Within transition-state theory on r2SCAN+rVV10, a single Sb adatom at a B step (with a triangular microfacet) of Al(111) (remark: this method missed its lab check on barriers) is found to have a rate per path of descending the step by a hop (25 °C) of 42000 s⁻¹, a rate per path of descending the step by a hop (100 °C) of 1.4e+06 s⁻¹, a rate per path of descending the step by a hop (250 °C) of 8.1e+07 s⁻¹ and a rate per path of descending the step by a hop (400 °C) of 7.6e+08 s⁻¹.